vacuum-separated ZrO2 (101) slab containing 6 cation planes and constructed from the tetragonal structure (space group P42/nmc), indexed on a 3.6 × 3.6 × 5.2 Å cell, with 2 H2O taken up on each face, doped with 1 Si for Zr per 45 Å² cell, dopants in the second cation layer by one-shot HSE06 on r²SCAN+rVV10 orbitals and geometries (remark: not checked against measurements; sensitive to the arrangement of H; the k-mesh can miss a band edge) -> ionization potential (IP) at the face nearest the dopants 7.87 eV, far-side ionization potential (IP) 7.57 eV, surface electron affinity on the side of the slab closer to the dopants 2.05 eV, electron affinity (EA) at the face farther from the dopants 1.76 eV, calculated band gap (counting any surface states) 5.82 eV